First-principles data

formula, system, functional, remark, d(Co–N) at the transition state for the bond being cleaved [angstrom], net atomic Bader charges summed over the adsorbate in the transition state [e], zero-point energy correction to the forward activation energy [eV]
the reaction Co(Me-amd)2* → Co(Me-amd)* + Me-amd* on Si-terminated CoSi2(111) precovered with 16.1 Si per nm², "1.49 nm² cell, Me-amd: N,N'-dimethylacetamidinate", rev-vdW-DF2, the saddle has no imaginary mode on a rigid slab, 2.87, -1.79, -0.02